RPBE gives the (11-3) surface of LaPd3Sb2 [C2/m] (remark: on (11−3), nearest to La, at a higher saddle than the lowest, with the bond at 1.32 Å) a transition-state energy E_TS for dissociative adsorption of O2 with the RPBE functional of -0.75 eV.